1. Ag5MgSbO6 (P-31c), at T = 300 K: r2SCAN meta-GGA lattice thermal conductivity 2.3 W/mK, lattice contribution to thermal conductivity in the isotopically pure limit 2.3 W/mK, lattice thermal conductivity of a polycrystal with 100 nm grains 2.0 W/mK, lattice thermal diffusivity α_L 0.89 mm²/s, C_V 2.58 MJ/(m³ K), anharmonic phonon line width in % of frequency (heat-capacity-weighted average) 3.1
2. Gd4Hf3O12 (P-1), at 300 K: r2SCAN meta-GGA lattice thermal conductivity 6.8 W/mK, lattice contribution to thermal conductivity in the isotopically pure limit 6.8 W/mK, lattice thermal conductivity of a polycrystal with 100 nm grains 4.1 W/mK, lattice thermal diffusivity α_L 2.8 mm²/s, C_V 2.44 MJ/(m³ K), anharmonic phonon line width in % of frequency (heat-capacity-weighted average) 1.9
3. Gd3Au3Bi4 intermetallic (I-43d), at T = 300 K: r2SCAN+rVV10 lattice thermal conductivity 1.3 W/mK, lattice contribution to thermal conductivity in the isotopically pure limit 1.3 W/mK, lattice thermal conductivity of a polycrystal with 100 nm grains 0.87 W/mK, lattice thermal diffusivity α_L 0.84 mm²/s, C_V 1.58 MJ/(m³ K), anharmonic phonon line width in % of frequency (heat-capacity-weighted average) 1.6
4. Rb2Al2Si3O10 (Fdd2), at T = 300 K: r2SCAN meta-GGA lattice thermal conductivity 1.2 W/mK, lattice contribution to thermal conductivity in the isotopically pure limit 1.2 W/mK, lattice thermal conductivity of a polycrystal with 100 nm grains 1.1 W/mK, lattice thermal diffusivity α_L 0.66 mm²/s, C_V 1.78 MJ/(m³ K), anharmonic phonon line width in % of frequency (heat-capacity-weighted average) 4.5
5. barium nickel chromium oxide (BaNiCr2O8) (R-3), at T = 600 K: r2SCAN+U κ_L,a 1.7 W/mK, κ_L along b 1.7 W/mK, κ_L along c 1.1 W/mK
6. strontium hafnium tungsten oxide (SrHfWO6) (P-31c), at T = 600 K: r2SCAN meta-GGA lattice thermal conductivity 2.1 W/mK, lattice contribution to thermal conductivity in the isotopically pure limit 2.1 W/mK, lattice thermal conductivity of a polycrystal with 100 nm grains 1.8 W/mK, lattice thermal diffusivity α_L 0.78 mm²/s, C_V 2.63 MJ/(m³ K), anharmonic phonon line width in % of frequency (heat-capacity-weighted average) 6.2
7. CuMgCr4Se8 (F-43m), at 600 K: r2SCAN meta-GGA (remark: metallic, and in good metals electrons carry most of the heat; the lattice part leaves out scattering by electrons, so may be too high) lattice thermal conductivity 3.7 W/mK, lattice contribution to thermal conductivity in the isotopically pure limit 3.7 W/mK, lattice thermal conductivity of a polycrystal with 100 nm grains 2.3 W/mK, lattice thermal diffusivity α_L 1.9 mm²/s, C_V 1.94 MJ/(m³ K), anharmonic phonon line width in % of frequency (heat-capacity-weighted average) 2.4
8. SiS2 (Pna21), at 300 K: r2SCAN meta-GGA κ_L,a 7.0 W/mK, κ_L along b 5.6 W/mK, κ_L along c 8.6 W/mK